gas-phase reaction GaH2Me → GaH + CH4
functional: transition-state theory on ωB97M(2)//PBE0-D3(BJ)
remark: not checked against measurements
common logarithm of the unimolecular rate coefficient in the high-pressure limit (s⁻¹), 200 °C: -16.8
common logarithm of the unimolecular rate coefficient in the high-pressure limit (s⁻¹), 300 °C: -11.4
common logarithm of the unimolecular rate coefficient in the high-pressure limit (s⁻¹), 400 °C: -7.5